Computed values

crystal & space group & case & method & bulk modulus [GPa] & expt. \\
\hline
IrSn$_2$ & Fm-3m, cubic & - & GGA-PBE & 112 & - \\
CaZnOSe & P6$_3$mc, hexagonal & - & r2SCAN meta-GGA & 69 & - \\
cubic Laves phase ZrCo$_2$ & - & - & GGA-PBE & 159 & bulk modulus 153 GPa \\
Li$_2$MnO$_2$F & C2/m, monoclinic & - & r²SCAN+U & 99 & - \\
K$_2$Al$_2$Sb$_2$O$_7$ & P-3m1, trigonal & - & r2SCAN meta-GGA & 52 & - \\
Li$_{13}$Sn$_5$ & P-3m1, trigonal & - & r2SCAN meta-GGA & 31 & - \\
VFeCo$_2$ & Fm-3m, cubic & - & r2SCAN meta-GGA & 207 & - \\
potassium aurate & Immm, orthorhombic & - & r²SCAN+rVV10 & 40 & - \\
RbHP$_2$O$_6$ & Cc, monoclinic & - & r2SCAN meta-GGA & 196 & - \\
La$_3$Ce$_4$Th$_4$ & I4/mmm, tetragonal & - & r2SCAN meta-GGA & 38 & - \\
W$_2$Fe$_3$Si & P6$_3$/mmc, hexagonal & no spin & r2SCAN meta-GGA & 318 & - \\
CeCoSi2 & Cmcm & - & r2SCAN meta-GGA & 133 & - \\
hexagonal triuranium octaoxide & - & - & r2SCAN meta-GGA & 175 & - \\
TiOsIrGa & F-43m & - & r2SCAN meta-GGA & 263 & - \\
cesium hexabromoniobate(V) & F-43m, cubic & - & r²SCAN+rVV10 & 11 & - \\
CeRh$_2$In & I4/mmm, tetragonal & - & GGA-PBE & 125 & - \\